{"compound": "Na3Ac2PuSe6", "space_group": "C2/m", "method": "r2SCAN+rVV10", "electron density-of-states effective mass [m_0]": 13, "effective DOS N_c (T = 300 K) [cm⁻³]": 1.2e+21, "ΔE to next CB (same spin) [eV]": 0.00, "energy of the opposite-spin conduction band minimum above the CBM [eV]": 0.81, "hole density-of-states effective mass [m_0]": 11, "N_V (300 K) [cm⁻³]": 9.1e+20}
{"compound": "Na3NpHf2N6", "space_group": "No. 12", "method": "hybrid DFT (HSE06)", "calculated E_g (direct) [eV]": 2.07, "calculated band gap with SOC [eV]": 1.88, "calculated lowest direct energy gap with spin–orbit effects [eV]": 1.96}
{"compound": "Sr2MnCrN4", "space_group": "Pmmn", "method": "DFT (r2SCAN)", "magnetic moment [μB/atom]": 0.00}
{"compound": "LaFe4Sn6", "space_group": "No. 121", "method": "DFT (r2SCAN)", "La 5d orbital occupancy per atom": 2.3, "centroid of the occupied La 5d PDOS (E_F = 0) [eV]": -2.66, "La 4f orbital occupancy per atom": 0.2, "centroid of the occupied La 4f PDOS (E_F = 0) [eV]": -1.31, "Fe 3d orbital occupancy per atom": 6.8, "centroid of the occupied Fe 3d PDOS (E_F = 0) [eV]": -2.78}